According to r2SCAN with HSE06 band edges, W incorporated on the Y sublattice in Y3Al5O12 garnet (best-case growth conditions for incorporation, μ_W = 0 eV and μ_Y = -5.2 eV with the elemental standard states as zero) (remark: not checked against measurements) has a charge-state +2 formation energy (EF at the VB maximum) of -4.44 eV, a charge-state +1 formation energy (EF at the VB maximum) of -1.49 eV, a charge-state 0 formation energy (EF at the VB maximum) of 3.19 eV, a charge-state -1 formation energy (EF at the VB maximum) of 9.08 eV and a formation energy (EF = Eg/2) of 1.64 eV.
At the rev-vdW-DF2 level, S impurity at the coincidence-matched Ir(111)/bilayer-graphene heterointerface (area per solute 0.83 nm², commensurate at 13:16 surface cells, twist angle of 13.9°, in-plane strains of -0.5% and -0.5% in the graphene) (remark: not checked against measurements; an idealized interface, with no sites tried inside the graphene) shows a ΔE_seg for the most stable segregation site, bulk Ir substitutional reference (negative = attractive) of -3.35 eV.
According to rev-vdW-DF2//r2SCAN+rVV10, the reaction [C5H7O2]* + MoO2Cl2 → Cl* + [C5H7O2]MoO2Cl* at a full inhibitor layer of acetylacetone (enol) (bound by Hacac + OH* → C5H7O2* + H2O; 3.6 per nm²) on a-Al2O3 with an OH site density of 7.2 sites/nm² (A = 1.11 nm² per cell) (remark: not checked against measurements; a product has no bond to the surface, and might desorb; one patch of a glass that a learned potential made; the slab has a lower form) has a reaction energy with the products still adsorbed, referenced to the separated reactants of -1.06 eV.
According to harmonic transition-state theory on rev-vdW-DF2, the reaction CH3CH2CH2C* → CH3CH2CHC* + H* on Rh(211) (remark: this method missed its lab check on barriers) has a log10 of the rate constant of the forward reaction in s⁻¹ at 200 °C of 7.8, a log10 of the rate constant of the forward reaction in s⁻¹ at 300 °C of 8.7, a log10 of the rate constant of the forward reaction in s⁻¹ at 400 °C of 9.3 and a 300 °C reverse rate constant per site at unit coverages, log10(k/s⁻¹) of 6.4.
According to harmonic transition-state theory on RPBE//rev-vdW-DF2, the CH3CH2CH2* → CH3CH2CH* + H* step on the Si-terminated IrSi(011) slab (axes b < a < c) has a log10 of the rate constant of the forward reaction in s⁻¹ at 200 °C of 1.4, a log10 of the rate constant of the forward reaction in s⁻¹ at 300 °C of 3.4, a log10 of the rate constant of the forward reaction in s⁻¹ at 400 °C of 4.9 and a 300 °C reverse rate constant per site at unit coverages, log10(k/s⁻¹) of 9.5.
According to r2SCAN+rVV10//rev-vdW-DF2, Ru(acac)3 adsorbed on Ru(0001) precovered with 12.6 Si per nm² (1.59 nm² cell, acac: acetylacetonate) (remark: the same calculation in rev-vdW-DF2 missed its lab check on clean surfaces; the surface itself rearranges; an adsorbed state may be short-lived; the layer has a lower arrangement that the search missed; the search may have missed a lower arrangement of the layer) has a ΔE_ads (negative for stable adsorption) of -0.98 eV.
According to transition-state theory on r2SCAN+rVV10, bis(cyclopentadienyl)ruthenium adsorbed on a full inhibitor layer of acetic acid (bound by AcOH + NH2* → C2H3O2* + NH3; 4.3 per nm²) on NH2/NH-terminated amorphous Si3N4 (4.3 NH2/nm², 4.3 NH/nm²) (A = 1.16 nm² per cell) (remark: not checked against measurements; one patch of a glass that a learned potential made; the slab has a lower form; with estimated vibrations) has a molecular desorption activation energy from the local Arrhenius slope at 250 °C of 0.65 eV, a log10 of the attempt frequency for molecular desorption in s⁻¹ at 250 °C of 16.3, a log10 k_des (k_des in s⁻¹) for desorption of the intact molecule at 150 °C of 8.5, a log10 k_des (k_des in s⁻¹) for desorption of the intact molecule at 250 °C of 10.0 and a log10 k_des (k_des in s⁻¹) for desorption of the intact molecule at 350 °C of 11.0.
At the binary-encounter-Bethe (BEB) theory on Hartree-Fock orbitals with an ωB97M-V threshold level, gaseous ZrH4 (name: zirconium tetrahydride) (remark: not checked against measurements; Hartree-Fock's electronic state may differ from DFT's) shows a Maxwellian electron-impact ionization rate coefficient at Te = 2 eV of 2.6e-16 m³/s, a Maxwellian electron-impact ionization rate coefficient at Te = 3 eV of 2.2e-15 m³/s, a Maxwellian electron-impact ionization rate coefficient at Te = 5 eV of 1.4e-14 m³/s and a Maxwellian electron-impact ionization rate coefficient at Te = 10 eV of 6.2e-14 m³/s.